First-principles data

Compound	Symmetry	System	Method	Remark	Result	observed
hexagonal BiTaTe4	P-6m2	-	PBE+D3(BJ)	-	crystal density 8.817 g cm⁻³; average nearest-neighbor distance ⟨dNN⟩ 2.970 Å; a 3.682 Å; c 14.44 Å; mean Ta-site bond distance (CN = 6) 2.800 Å	-
rhombohedral Al2As5In3	R3m	-	DFT-PBE	-	crystal density 4.753 g cm⁻³; average nearest-neighbor distance ⟨dNN⟩ 2.553 Å; a 4.241 Å; c 52.01 Å; avg. 1NN shell distance (As site) 2.586 Å	-
hexagonal Co6MgSi6	P6/mmm	-	DFT-PBEsol	-	crystal density 6.032 g cm⁻³; average nearest-neighbor distance ⟨dNN⟩ 2.339 Å; a 4.845 Å; c 7.400 Å; avg. 1NN shell distance (Si site) 2.390 Å	-
hexagonal Al3Nb2Sc2	P6/mmm	-	DFT-PBEsol	-	crystal density 4.754 g cm⁻³; average nearest-neighbor distance ⟨dNN⟩ 2.679 Å; a 5.258 Å; c 5.203 Å; mean Nb-site bond distance (CN = 8) 2.881 Å	-
rhombohedral Ge3N8Si3	R3	-	DFT-PBEsol	-	crystal density 4.658 g cm⁻³; average nearest-neighbor distance ⟨dNN⟩ 1.771 Å; a 9.409 Å; c 5.778 Å; mean Ge-site bond distance (CN = 4) 1.844 Å	-
orthorhombic HfSi4Ta3	Pmm2	-	DFT (LDA)	-	crystal density 10.97 g cm⁻³; average nearest-neighbor distance ⟨dNN⟩ 2.644 Å; a 3.277 Å; b-axis length 7.989 Å; c 4.821 Å; mean Hf-site bond distance (CN = 10) 2.786 Å	-
monoclinic BiSbSeTe2	C2/m	ordering with C2/m symmetry, 67% of pairs unlike	PBE+D3(BJ)	-	crystal density 7.217 g cm⁻³; average nearest-neighbor distance ⟨dNN⟩ 2.997 Å; a 19.80 Å; b-axis length 4.236 Å; c 7.351 Å; cell angle beta (conventional cell) 97.03 degrees	-
rhombohedral B3InSb4	R3m	-	DFT-PBE	-	crystal density 5.905 g cm⁻³; average nearest-neighbor distance ⟨dNN⟩ 2.373 Å; a 3.653 Å; c 46.30 Å; mean B-site bond distance (CN = 4) 2.263 Å	-
hexagonal Pd2Si	P63/mmc	-	DFT (r2SCAN)	-	crystal density 9.435 g cm⁻³; average nearest-neighbor distance ⟨dNN⟩ 2.534 Å; a 4.169 Å; c 5.633 Å; avg. 1NN shell distance (Pd site) 2.747 Å	Pd2Si (Fe2P type, P-62m): density = 9.589 g/cm³ (X-ray density)
trigonal Al2Ti	P-3m1	-	DFT-PBEsol	-	crystal density 3.458 g cm⁻³; average nearest-neighbor distance ⟨dNN⟩ 2.815 Å; a 2.861 Å; c 6.900 Å; mean Ti-site bond distance (CN = 6) 2.815 Å	Al2Ti (I41/amd): density = 3.512 g/cm³ (X-ray density)
wurtzite GeSi	-	-	DFT-PBEsol	-	crystal density 3.939 g cm⁻³; average nearest-neighbor distance ⟨dNN⟩ 2.394 Å; a 3.901 Å; c 6.444 Å; minimum Si–neighbor distance d_min 2.394 Å	-
orthorhombic CrO4Sr2	Fmmm	-	DFT (r2SCAN)	not the ground state	crystal density 5.307 g cm⁻³; average nearest-neighbor distance ⟨dNN⟩ 2.093 Å; a 5.393 Å; b-axis length 5.394 Å; c 12.53 Å; mean Cr-site bond distance (CN = 6) 1.923 Å	-
hexagonal AsB4N3	P-6m2	-	PBE+D3(BJ)	-	crystal density 2.936 g cm⁻³; average nearest-neighbor distance ⟨dNN⟩ 1.621 Å; a 2.808 Å; c 13.27 Å; mean As-site bond distance (CN = 3) 1.621 Å	-
orthorhombic GaGeV	Fdd2	-	DFT-PBEsol	-	crystal density 7.477 g cm⁻³; average nearest-neighbor distance ⟨dNN⟩ 2.541 Å; a 4.867 Å; b-axis length 8.545 Å; c 8.258 Å; mean Ga-site bond distance (CN = 10) 2.694 Å	-
monoclinic GeHf2Ni2Si3	Pm	-	DFT-PBE	-	crystal density 8.485 g cm⁻³; average nearest-neighbor distance ⟨dNN⟩ 2.460 Å; a 6.060 Å; b-axis length 3.028 Å; c 6.733 Å; cell angle beta (conventional cell) 90.59 degrees	-
tetragonal CrHfN5Ti3	I4mm	-	DFT-PBEsol	-	crystal density 7.618 g cm⁻³; average nearest-neighbor distance ⟨dNN⟩ 2.058 Å; a 3.021 Å; c 21.21 Å; mean Hf-site bond distance (CN = 6) 2.153 Å	-
orthorhombic K2NbSe6Ta	Pmm2	-	DFT-PBE	-	crystal density 4.682 g cm⁻³; average nearest-neighbor distance ⟨dNN⟩ 2.659 Å; a 4.969 Å; b-axis length 9.870 Å; c 5.972 Å; avg. 1NN shell distance (Se site) 2.515 Å	-
monoclinic Br6PbSi	C2	-	PBE+D3(BJ)	-	crystal density 4.536 g cm⁻³; average nearest-neighbor distance ⟨dNN⟩ 2.499 Å; a 7.006 Å; b-axis length 12.41 Å; c 6.482 Å; cell angle beta (conventional cell) 111.7 degrees	-
MnGeS2	C2/m	-	DFT-PBE	-	crystal density 4.276 g cm⁻³; average nearest-neighbor distance ⟨dNN⟩ 2.616 Å; a 6.474 Å; b-axis length 3.735 Å; c 6.535 Å; cell angle beta (conventional cell) 109.5 degrees	-
Ga2TeS	R-3m	-	DFT-PBEsol	-	crystal density 5.965 g cm⁻³; average nearest-neighbor distance ⟨dNN⟩ 2.706 Å; a 3.891 Å; c 19.05 Å; mean Ga-site bond distance (CN = 6) 2.754 Å	-
trigonal Mg8S7Se	P3m1	-	DFT (LDA)	-	crystal density 2.322 g cm⁻³; average nearest-neighbor distance ⟨dNN⟩ 2.427 Å; a 3.982 Å; c 25.91 Å; mean Mg-site bond distance (CN = 4) 2.436 Å	-
trigonal As2NiS6	P-31m	-	DFT-PBE	-	crystal density 3.994 g cm⁻³; average nearest-neighbor distance ⟨dNN⟩ 2.371 Å; a 6.173 Å; c 5.052 Å; mean S-site bond distance (CN = 2) 2.420 Å	-
rhombohedral perovskite AlLaO3	-	-	DFT (r2SCAN)	-	crystal density 6.529 g cm⁻³; average nearest-neighbor distance ⟨dNN⟩ 2.025 Å; a 5.364 Å; c 13.10 Å; minimum Al–neighbor distance d_min 1.901 Å	density = 6.532 g/cm³ (perovskite, from unit-cell volume), a = 3.778 Å (perovskite, pseudocubic one-formula cell)
monoclinic Cl8HfSn	P2	-	PBE+D3(BJ)	-	crystal density 3.514 g cm⁻³; average nearest-neighbor distance ⟨dNN⟩ 2.389 Å; a 6.186 Å; b-axis length 7.372 Å; c 6.334 Å; cell angle beta (conventional cell) 108.1 degrees	-
γ′-Fe4C	Pm-3m	spins alternating (111) planes	DFT-PBE	-	crystal density 7.332 g cm⁻³; average nearest-neighbor distance ⟨dNN⟩ 2.032 Å	-
tetragonal BiPPbZn2	P4mm	-	DFT-PBE	-	crystal density 7.229 g cm⁻³; average nearest-neighbor distance ⟨dNN⟩ 2.726 Å; a 4.050 Å; c 8.094 Å; mean Bi-site bond distance (CN = 4) 2.835 Å	-
hexagonal HfMn	P-6m2	-	DFT-PBE	not the ground state	crystal density 10.62 g cm⁻³; average nearest-neighbor distance ⟨dNN⟩ 2.860 Å; a 3.063 Å; c 4.494 Å; mean Mn-site bond distance (CN = 12) 2.961 Å	-
trigonal GePb5	P3m1	-	DFT-PBEsol	-	crystal density 8.166 g cm⁻³; average nearest-neighbor distance ⟨dNN⟩ 2.854 Å; a 4.725 Å; c 11.66 Å; mean Pb-site bond distance (CN = 4) 2.925 Å	-
trigonal AlBN2	P3m1	-	DFT-PBEsol	-	crystal density 3.345 g cm⁻³; average nearest-neighbor distance ⟨dNN⟩ 1.663 Å; a 2.839 Å; c 14.04 Å; mean B-site bond distance (CN = 4) 1.676 Å	-
CaZrNi6B	P4mm	-	DFT-PBEsol	-	crystal density 7.338 g cm⁻³; average nearest-neighbor distance ⟨dNN⟩ 2.312 Å; a 3.729 Å; c 8.042 Å; avg. 1NN shell distance (Ni site) 2.558 Å	-
Mg2ZrTiO6	Fm-3m	-	DFT-PBEsol	-	crystal density 3.867 g cm⁻³; average nearest-neighbor distance ⟨dNN⟩ 2.097 Å; a 7.869 Å; mean Mg-site bond distance (CN = 12) 2.783 Å	-
tetragonal AgCu2MoTi	I4mm	-	DFT (r2SCAN)	-	crystal density 8.720 g cm⁻³; average nearest-neighbor distance ⟨dNN⟩ 2.689 Å; a 2.711 Å; c 19.62 Å; mean Mo-site bond distance (CN = 12) 2.778 Å	-